{"compound": "double perovskite NaLaFeWO6", "method": "r²SCAN+U", "B_0 [GPa]": 131}
{"compound": "Mg2ZnMoN4", "space_group": "I-42m", "method": "DFT (r2SCAN)", "average Bader charge of Mg [e]": 1.70, "average Bader charge of Zn [e]": 1.11, "average Bader charge of Mo [e]": 2.25, "average Bader charge of N [e]": -1.69}
{"compound": "Mn2GaAl", "space_group": "Pmmm", "method": "DFT (r2SCAN)", "Al 3p orbital occupancy per atom": 2.5, "occupied Al 3p band center relative to the Fermi level [eV]": -3.74}
{"compound": "Zr3Co2PdAl3", "space_group": "P-62m", "method": "DFT (r2SCAN)", "shear modulus μ [GPa]": 64.1, "elastic modulus [GPa]": 167, "Poisson ratio": 0.30, "theoretical density [g cm⁻³]": 6.48, "bulk modulus of elasticity [GPa]": 140, "elastic anisotropy (universal index)": 1.7}
{"compound": "FeSb2O6", "space_group": "P4_2/mnm", "method": "r²SCAN+U", "elastic tensor component C11 [GPa]": 256, "elastic tensor component C12 [GPa]": 161, "elastic tensor component C13 [GPa]": 138, "elastic tensor component C33 [GPa]": 409, "elastic tensor component C44 [GPa]": 95.2, "elastic tensor component C66 [GPa]": 189}
{"compound": "Tl2Ca(CO3)2", "space_group": "R-3m", "method": "r²SCAN+rVV10", "formation enthalpy [eV per atom]": -1.8}
{"compound": "FePt5", "space_group": "P-62m", "method": "DFT (r2SCAN)", "formation enthalpy [eV per atom]": -0.1}
{"compound": "ZnPtIrO6", "space_group": "P-31c", "method": "DFT (r2SCAN)", "energy above the convex hull [meV atom⁻¹]": 95, "cohesive energy E_c [eV per atom]": 4.29, "theoretical density [g cm⁻³]": 9.18, "formation energy with SOC [eV per atom]": -0.833}
{"compound": "LiPbCrO4", "space_group": "Imma", "method": "r²SCAN+U", "electric field gradient V_zz at Li [×10²¹ V/m²]": 0.054, "η_Q(Li)": 0.91, "magnitude of the Li quadrupole coupling constant [MHz]": 0.052, "highest Li NQR frequency [MHz]": 0.029, "electric field gradient V_zz at Pb [×10²¹ V/m²]": -21.1, "η_Q(Pb)": 0.23}
{"compound": "SrAu2Ga5", "space_group": "Immm", "method": "DFT (r2SCAN)", "nearest-neighbour Au–Ga distance [angstrom]": 2.55, "nearest-neighbour Sr–Au distance [angstrom]": 3.31}
{"compound": "ScAuGa5", "space_group": "P4/mmm", "method": "DFT (r2SCAN)", "imaginary part of the interband dielectric function at 0.5 eV": 80, "imaginary part of the interband dielectric function at 0.75 eV": 56, "imaginary part of the interband dielectric function at 1 eV": 46, "imaginary part of the interband dielectric function at 1.25 eV": 33, "imaginary part of the interband dielectric function at 1.5 eV": 29, "imaginary part of the interband dielectric function at 2 eV": 27}
{"compound": "ZnFeF4", "space_group": "Cmmm", "method": "hybrid DFT (HSE06)", "max abs(m) in Fe atomic spheres [μ_B]": 3.48}
{"compound": "Ca3GaAlGe2", "space_group": "Imm2", "method": "DFT (r2SCAN)", "visible light transmittance of a 10 nm film [%]": 26, "spectral width of the hyperbolic regime [eV]": 0.36, "interband ε_2 averaged over 800–2500 nm": 8.4}
{"compound": "BiSc2TeO8", "space_group": "Cmmm", "method": "DFT (r2SCAN)", "imaginary part of the interband dielectric function at 3 eV": 1.6, "imaginary part of the interband dielectric function at 5 eV": 1.9}
{"compound": "LaCu3Zn2", "space_group": "Cmcm", "method": "DFT (r2SCAN)", "absorption cross section per unit volume of a small sphere in water from 400 to 700 nm [μm²/μm³]": 21, "absorption cross section per unit volume of a small sphere in water from 700 to 1350 nm [μm²/μm³]": 4.5}
{"compound": "Y3MgIn2", "space_group": "P4/mmm", "method": "DFT (r2SCAN)", "spectral width of the hyperbolic regime [eV]": 0.00, "interband ε_2 averaged over 800–2500 nm": 26}